Calculated properties

The Hf-Zr pair (Hf_Al–Zr_Al) in wurtzite AlN (No. 186) (charge 0, spin 1, about Cs symmetry, nucleus: Al with 4 N at 1.87 to 1.92 Å, 4.67 Å from the atom with the most spin) was studied in DD-PBE0 on HSE06 geometries (remark: the ground state is unsure), where its aluminum-27 nuclear quadrupole coupling eQV_zz/h equals -4.44 MHz and its site spin magnetisation (Voronoi-cell integration) equals 0.010 electrons.
Zn on Al's site next to Zr on Al's site in alpha-Al2O3 (R-3c) (charge +1, spin 1/2, about C1 symmetry, nucleus: Al with 6 O at 1.85 to 2.02 Å, 2.02 Å from the atom with the most spin) was studied in PBEsol on HSE06 geometries, where its aluminum-27 nuclear quadrupole coupling eQV_zz/h equals 3.30 MHz and its site spin magnetisation (Voronoi-cell integration) equals -0.003 electrons.
Al on Si's site next to vanadium (V, which isn't a vacancy) on Si's site in 4H-SiC (P63mc) (4H polytype, charge -1, spin 1/2, on the hexagonal site of Si and the quasi-cubic site of Si, about Cs symmetry, nucleus: Al with 4 C at 1.97 to 2.00 Å, part of the defect, 3.09 Å from the atom with the most spin) was studied in r2SCAN on HSE06 geometries, where its aluminum-27 nuclear quadrupole coupling eQV_zz/h equals 3.05 MHz and its site spin magnetisation (Voronoi-cell integration) equals -0.003 electrons.
The Al-Al pair (Al_Y–Al_Y) in cubic Y₂O₃ (No. 206) (charge +1, spin 1/2, on the Y site with 6 O at a mean 2.28 Å and the Y site with 6 O at a mean 2.28 Å, about C1 symmetry, nucleus: Al with 4 O at 1.82 to 1.88 Å, part of the defect, 3.02 Å from the atom with the most spin) was studied in HSE (remark: a lower, rearranged state exists), where its aluminum-27 nuclear quadrupole coupling eQV_zz/h equals -5.21 MHz, its asymmetry parameter η equals 0.84, its site spin magnetisation (Voronoi-cell integration) equals -0.004 electrons, its s-orbital spin population in the atom's PAW sphere equals -0.001 electrons, its l = 1 component of the spin population in the atom's PAW sphere equals -0.001 electrons and its N_d↑ − N_d↓ in the atom's PAW sphere equals -0.001 electrons.